Calculated properties

the gas-phase oxidative addition IrCl(CO)2 + CH4 → IrH(CH3)Cl(CO)2 was studied in PW6B95-D3(BJ)//ωB97X-D3(BJ) (remark: the same calculation in ωB97M-V missed its lab check on activation energies), where its enthalpy barrier at 298 K with respect to the free reactants on the singlet potential energy surface equals 43.6 kJ/mol.

Within rev-vdW-DF2, an ordered monolayer of the thiol C12H26S (R-SH → RS* + ½ H2, R = dodecyl) on Nb(110) (clean surface) (remark: not checked against measurements; a small difference, which magnifies errors) is found to have a differential reaction energy per molecule from 3.72 to 4.34 molecules/nm² (negative = favorable) of -3.8 eV and a differential reaction energy per molecule from 4.34 to 5.21 molecules/nm² (negative = favorable) of -2.4 eV.

the gas-phase dissociation Co(CO)2(NO)(SMe2)⁺ → Co(CO)2(SMe2)⁺ + NO was studied in ωB97M-V//ωB97X-D3(BJ) (remark: not checked against measurements; spin-contaminated), where its dissociation energy D_0 equals 0.83 eV.

an extra Co atom in borophosphosilicate glass with three B and two P to 14 Si (charge +1, mean over cells) was studied in r2SCAN (remark: the glass is a bond-switching model), where its Bader atomic charge of Co at the migration starting point equals 0.83 e, its net spin moment at the initial site of the migration path equals 2 μB, its nearest-neighbour distance of Co in the initial state of migration equals 1.92 Å and its deformation energy of the glass, initial site of the hop equals 0.49 eV.